- amorphous HfO2 film surface with an areal OH density of 6.7/nm², reaction OH* + Si(nBu)(OH)3 → C4H11O3Si* + H2O (Si(nBu)(OH)3 = butyltrihydroxysilane), 1.19 nm² cell: r2SCAN+rVV10 (remark: one patch of a glass that a learned potential made) product-state length of the newly formed Hf–O bond 2.05 angstrom
- methylated amorphous SiO2 (a model of SiOCH), with 2.8 Si-CH3 and 1.4 OH per nm², reaction O-H* + Hf(MeCp)2Me(OMe) → O-Hf(MeCp)2Me* + MeOH (Hf(MeCp)2Me(OMe) = methoxo(methyl)bis(methylcyclopentadienyl)hafnium), 1.45 nm² cell: r2SCAN+rVV10 (remark: one patch of a glass that a learned potential made; the slab may have a lower form) product-state length of the newly formed Hf–O bond 1.99 angstrom